First-principles data

U2SOTe2 (space group P-4m2, #115), superlattice with 1/1 periodicity by AM05+U -> largest local magnetic moment (spin contribution) 2.071 μB
MnPtSe4 (space group C2/m, #12) by HSE03 -> largest local magnetic moment (spin contribution) 3.809 μB
GdIr3C (space group Pm-3m, #221) by DFT (PBEsol) -> largest local magnetic moment (spin contribution) 6.781 μB
NaTbSe2 (space group R-3m, #166) by WC -> largest local magnetic moment (spin contribution) 5.875 μB
WMnO4 (space group Cmcm, #63) by HSE06 hybrid DFT (remark: not the ground state) -> largest local magnetic moment (spin contribution) 4.581 μB [experiment: WMnO4 (P2/c): ordered moment 4.42 μB (for Mn)]
CrSCl, sheet, two layers, turned 180°, Cl over Cl by HSE06 hybrid DFT -> largest local magnetic moment (spin contribution) 2.992 μB
UOTe (space group P4/nmm, #129) by PBEsol+SOC -> largest local magnetic moment (spin contribution) 1.587 μB, largest absolute orbital contribution to an atom's magnetic moment 2.007 μB [experiment: ordered moment 2 μB (PbFCl type, for U)]
MgMnMo2O8 (space group P2, #3), superlattice with 1/1 periodicity by r2SCAN meta-GGA -> largest local magnetic moment (spin contribution) 4.356 μB
Ni6CuAu (space group P2/c), 2 + 2 superlattice by DFT (PBEsol) (remark: doubtful: differences from other cells or methods may come from unequal k-meshes, smearings or other settings) -> largest local magnetic moment (spin contribution) 0.562 μB
Ca2Eu2As2O (space group I4/mmm), 1 + 1 superlattice by HSE12s -> largest local magnetic moment (spin contribution) 6.945 μB
LaCmCl6 (space group P-6, #174) by DFT (PBEsol) -> largest local magnetic moment (spin contribution) 6.728 μB
Mn2FeIr2CoAlGa (space group P-4m2), 2 + 2 superlattice by HISS -> largest local magnetic moment (spin contribution) 4.158 μB
RbNdS2 (space group R-3m, #166) by DFT (PBEsol) -> largest local magnetic moment (spin contribution) 2.893 μB
Y3TiO (space group Pm-3m, #221) by r2SCAN meta-GGA (remark: doubtful) -> largest local magnetic moment (spin contribution) 1.653 μB
Ag2AlFeCl6I2 (space group P1, #1), superlattice with 1/1 periodicity by r2SCAN meta-GGA -> largest local magnetic moment (spin contribution) 3.827 μB
MnS2 (space group P-3m1, #164) by HSEsol -> largest local magnetic moment (spin contribution) 3.424 μB [experiment: MnS2 (pyrite, Pa-3): ordered moment 5 μB (for Mn)]